Simulation summary

With PBEsol+DMFT, we obtain for NiAg2In3 (P3m1) a maximum long-time d-shell magnetic moment in the paramagnetic phase of 0.159 μB, a max. d-shell μ_inst of 0.969 μB and a quasiparticle mass enhancement of 1.319.

With GGA-PBEsol, we obtain for Y2ScAlO6 (R-3) (+1.6% uniaxial deformation along [0001]) an E_strain of 1.793 meV/atom and a stress along the uniaxial loading direction (positive for tension) of 3.483 GPa.